Simulation summary

Formula	Space group	Case	Theory	Remark	Result
periclase (MgO)	-	Be-for-Mg substitution, RTA at T = 300 K, 1×10²⁰ cm⁻³ neutral defects, Be displaced from the lattice site after relaxation	HSE06 (partly with r²SCAN force constants) + T-matrix and Boltzmann transport	the same calculation in r2SCAN missed its lab check	vibrational frequency below which modes carry 50% of the phonon heat flux 5.5 THz; MFP at the 50% point of the phonon thermal conductivity accumulation function 33 nm
Ir(111) surface with a 1/4 ML (2×2) oxygen overlayer in fcc hollow sites	-	Cl atom (in Cl4Ta; bonded to Ta) of reacted TaCl5 (split into Cl4Ta (on Ir and O) and Cl (on Ir)), coverage = 0.98/nm2	r²SCAN ΔSCF on r²SCAN+rVV10 geometries	its lab check passed, but had no case like this; other products may be lower	binding energy of the Cl 2p3/2 photoemission line (zero at the Fermi level, calibrated using one measured line) 197.90 eV
HfO4Zr	Pc, no. 7	Al-for-Zr substitution complexed with a C-for-O substitution, chemically ordered alloy, most stable configuration at every charge state	HSE06	not checked against measurements	defect relaxation volume in charge state +3 at EF = E_VBM 4.2 Å3; relaxation volume ΔV_rel of the +3 charge state, Fermi energy at the conduction band edge 9.5 Å3; dE_f/dε_∥ ((001) biaxial strain, tension positive, charge state +3, EF = E_VBM) -120 meV/%; formation energy strain slope, uniaxial tension ∥ [100], q = +3, EF − E_VBM = 0 -72 meV/%
isolated Pb atom on suspended pristine single-layer h-BN	-	relaxed adsorbed position, 72 atoms per periodic cell of the sheet	HSE06+rVV10 on r²SCAN+rVV10 geometries	-	HOMO energy relative to the vacuum level on the atom's side -4.13 eV; LUMO energy referenced to vacuum at the atom-bearing face -2.31 eV